{"compound": "InGaZnO4 in the amorphous phase", "system": "O atom (bonded to 3 In and 1 Ga; 3.44 Å from the defect) at an O vacancy holding one H (charge +1; as H on metal; the missing O was bonded to 1 In, 1 Ga and 1 Zn; nearest metals Zn at 2.0 Å, Ga at 2.0 Å, In at 2.5 Å, Ga at 2.7 Å and Ga at 3.1 Å)", "method": "HSE06 on r2SCAN geometries", "remark": "such values missed their lab check; a learned potential made the glass; the sign means little, as η is near 1", "¹⁷O quadrupolar coupling constant C_Q [MHz]": -2.40}